ωB97X-D3(BJ) gives gaseous Mo(PH3)⁻ (sextet, in loosely held pieces, anion of: (phosphine)molybdenum) a Mo-P distance of 4.329 Å.